First-principles data

Cu2 In1 Pd1 (space group P4/mmm), neutral Cu antisite on the Pd site (CuPd), simulation box of 32 atoms | DFT-r2SCAN | mean outward shift of the defect site's first shell of neighbours -0.031 Å | largest shift of a host atom 0.046 Å